Calculated properties

| formula | case | theory | remark | thermochemical threshold at 0 K [eV] |
|---|---|---|---|---|
| gas-phase dissociative ionization e⁻ + Al(nBu)Cl2 → AlCl2⁺ + nBu + 2 e⁻ | - | B2GP-PLYP-D3(BJ)//ωB97X-D3(BJ) | not checked against measurements | 11.17 |
| ionizing collision of an electron with a free TiCl4(AsH3) molecule producing TiCl3(AsH3) + Cl⁺ + 2e | - | PBE0-D3(BJ)//ωB97X-D3(BJ) | not checked against measurements | 16.28 |
| gas-phase dissociative electron attachment e⁻ + AlMe(SH) → Al(SH)⁻ + CH3 | - | r²SCAN-D4//ωB97X-D3(BJ) | not checked against measurements | 1.34 |
| gas-phase ion-pair formation e⁻ + Se(OMe) → Se⁻ + OCH3⁺ (rearranged) + e⁻ | - | ωB97M-V//ωB97X-D3(BJ) | not checked against measurements | 7.53 |
| the gas-phase dissociative electron attachment e⁻ + CHF2CF2CHF2 → CHF2CFCHF2⁻ + F | parent molecule: 1,1,2,2,3,3-hexafluoropropane | ωB97M-V//ωB97X-D3(BJ) | not checked against measurements | 2.97 |
| gas-phase dissociative electron attachment e⁻ + AlMe(acac) → Al(acac)⁻ + CH3 | acac: acetylacetonato | PBE0-D3(BJ)//ωB97X-D3(BJ) | not checked against measurements | 1.26 |
| gas-phase dissociative ionization e⁻ + Ge(OEt)4 → Ge(OEt)3⁺ + OEt + 2 e⁻ | - | r²SCAN-D4//ωB97X-D3(BJ) | not checked against measurements; a structure keeps a stray imaginary mode | 10.37 |
| gas-phase dissociative electron attachment e⁻ + C2F5CH2OH → CF3CF2CH2⁻ (much stretched) + OH | parent molecule: 2,2,3,3,3-pentafluoro-1-propanol | ωB97M-V//ωB97X-D3(BJ) | not checked against measurements | 2.25 |
| dissociative electron attachment to gas-phase Ti(SH)4 forming SH⁻ and Ti(SH)3 | - | r²SCAN-D4//ωB97X-D3(BJ) | not checked against measurements | 1.05 |
| electron ionization of gaseous C3F3 with neutral loss of CF2 to leave C2F⁺ and 2 free electrons | parent molecule: trifluoropropargyl radical | r²SCAN-D4//ωB97X-D3(BJ) | not checked against measurements | 15.43 |
| gas-phase dissociative electron attachment e⁻ + ZrCp(NMe2)2 → Zr(NMe2)2 + Cp⁻ | - | PBE0-D3(BJ)//ωB97X-D3(BJ) | not checked against measurements; a ground state's spin is unsure | 2.66 |
| gas-phase dissociative ionization e⁻ + Co(CO)(NO)(NCMe) → Co(CO)(NCMe) + NO⁺ + 2 e⁻ | NCMe: acetonitrile | r²SCAN-D4//ωB97X-D3(BJ) | not checked against measurements; the double hybrid and the other functionals disagree | 11.77 |
| gas-phase dissociative ionization e⁻ + SiH2(SiMe3) → SiH2⁺ + SiMe3 + 2 e⁻ | - | CCSD(T)//ωB97X-D3(BJ) | not checked against measurements | 11.64 |
| gas-phase dissociative ionization e⁻ + Ir(hfac)(cod) → Ir(hfac)⁺ + cod + 2 e⁻ | cod: 1,5-cyclooctadiene, hfac: hexafluoroacetylacetonato | B2GP-PLYP-D3(BJ)//ωB97X-D3(BJ) | not checked against measurements | 13.59 |
| gas-phase dissociative electron attachment e⁻ + disilazane → SiH3NH⁻ + SiH3 | - | r²SCAN-D4//ωB97X-D3(BJ) | not checked against measurements | 2.41 |
| the gas-phase dissociative ionization e⁻ + Fe(CO)4(NCMe) → Fe(CO)4⁺ + MeCN + 2 e⁻ | NCMe: acetonitrile | r²SCAN-D4//ωB97X-D3(BJ) | not checked against measurements; the double hybrid and the other functionals disagree; a ground state's spin is unsure | 8.90 |
| gas-phase dissociative ionization e⁻ + GaCl(NEtMe) → GaCl⁺ + NEtMe + 2 e⁻ | - | PBE0-D3(BJ)//ωB97X-D3(BJ) | not checked against measurements | 10.63 |
| gas-phase dissociative electron attachment e⁻ + ZnMe(OiPr) → ZnMe⁻ + OiPr | - | PBE0-D3(BJ)//ωB97X-D3(BJ) | not checked against measurements | 2.87 |
| the gas-phase dissociative electron attachment e⁻ + TaClBr4 → TaClBr3⁻ + Br | - | r²SCAN-D4//ωB97X-D3(BJ) | not checked against measurements | 1.12 |
| gas-phase dissociative ionization e⁻ + SiH2(OEt) → SiH(OEt) + H⁺ + 2 e⁻ | - | ωB97M-V//ωB97X-D3(BJ) | not checked against measurements | 15.62 |
| gas-phase ion-pair formation e⁻ + SnH3(NEt2) → SnH3⁻ + NEt2⁺ (rearranged) + e⁻ | - | ωB97M-V//ωB97X-D3(BJ) | not checked against measurements | 5.73 |
| CF2CFO⁺ + CF3 + 2e⁻ channel in electron ionization of gas-phase C2F5COF | parent molecule: pentafluoropropionyl fluoride | r²SCAN-D4//ωB97X-D3(BJ) | - | 12.88 |
| gas-phase ion-pair formation e⁻ + AlCl3(NMe3) → AlCl3⁻ + NMe3⁺ + e⁻ | - | B2GP-PLYP-D3(BJ)//ωB97X-D3(BJ) | not checked against measurements | 8.32 |
| dissociative electron ionisation of an isolated SOBr molecule into SBr⁺, atomic oxygen and 2 outgoing electrons | - | B2GP-PLYP-D3(BJ)//ωB97X-D3(BJ) | not checked against measurements | 13.87 |
| the gas-phase dissociative ionization e⁻ + 2-C4F6 → CF3CC + CF3⁺ + 2 e⁻ | parent molecule: hexafluoro-2-butyne | r²SCAN-D4//ωB97X-D3(BJ) | - | 14.20 |
| gas-phase dissociative ionization e⁻ + YMe3 → YMe2⁺ + CH3 + 2 e⁻ | - | PBE0-D3(BJ)//ωB97X-D3(BJ) | not checked against measurements | 8.42 |
| dissociative electron capture by gaseous CH2FCH=CH2 to yield CHFCHCH2 and H⁻ | parent molecule: 3-fluoropropene | r²SCAN-D4//ωB97X-D3(BJ) | not checked against measurements | 2.55 |
| dipolar dissociation (DD) channel e⁻ + NiCl2(AsH3) → Cl⁻ + [NiCl(AsH3)]⁺ + e⁻ (gas phase) | - | ωB97M-V//ωB97X-D3(BJ) | not checked against measurements | 7.62 |
| the gas-phase dissociative electron attachment e⁻ + nPrNH2 → NH2CH2CH2⁻ + CH3 | parent molecule: propylamine | ωB97M-V//ωB97X-D3(BJ) | not checked against measurements | 3.55 |
| e + ZnS → Zn+ + S- + e (ion-pair production, gas phase) | - | CCSD(T)//ωB97X-D3(BJ) | not checked against measurements | 8.77 |
| gas-phase dissociative ionization e⁻ + NHEt → NEt + H⁺ + 2 e⁻ | parent molecule: ethylaminyl radical | ωB97M-V//ωB97X-D3(BJ) | not checked against measurements | 17.09 |
| dissociative electron attachment to gas-phase PHF yielding H⁻ and PF | - | B2GP-PLYP-D3(BJ)//ωB97X-D3(BJ) | not checked against measurements | 2.48 |